DFT results

At the transition-state theory on r2SCAN+rVV10 level, bis(2,4-dimethylpentadienyl)ruthenium adsorbed on bare C54-TiSi2(001) (1.57 nm² cell) (remark: not checked against measurements; crowded by its periodic images; includes a rearrangement of the surface; the adsorbed molecule has a nearly broken bond; the slab has a lower form) shows a Arrhenius activation energy of molecular desorption (250 °C) of 3.73 eV, a log10 of the prefactor of molecular desorption in s⁻¹ (250 °C) of 18.5, a log10 of the rate constant of molecular desorption in s⁻¹ (150 °C) of -25.9, a log10 of the rate constant of molecular desorption in s⁻¹ (250 °C) of -17.4, a log10 of the rate constant of molecular desorption in s⁻¹ (350 °C) of -11.7 and a log10 of the rate constant of molecular desorption in s⁻¹ (450 °C) of -7.5.